When the recoil ejection of HfS from the surface of initially bare m-HfO<sub>2</sub>(-111) in which O has been exchanged for S, 5.3 per nm² (outward normal kick, whole HfS moiety with shared ligands, anchored by 3 Hf-O, 2 Hf-S and 1 S-Hf bonds, Hf 1.44 Å below the highest atom, 1.31 nm² cell, 0 K) is calculated with r²SCAN, the ⟨d(Hf-O)⟩ to the surface before the kick is 2.11 Å, the ⟨d(Hf-S)⟩ to the surface before the kick is 2.56 Å, the S–Hf distance (bond to the surface, before recoil) is 2.47 Å, the pre-kick Hf-S bond length in the group is 2.39 Å, the Σq_Bader of the group before the kick is 1.33 e and the initial Bader charge of the Hf recoil atom is 2.37 e.